We ran PBEsol on tin replacing titanium in titanium disilicide in No. 70 (axes labelled so that c > b > a) (remark: not checked against measurements) and found that its formation energy relative to the most stable Sn site in the extreme Ti-rich limit, where a native defect has zero formation energy is 4.21 eV, its formation energy relative to the most stable Sn site in the extreme Si-rich limit, where a native defect has zero formation energy is 0.00 eV and its ΔEf relative to the most stable Sn site (midpoint chemical potentials) is 1.56 eV.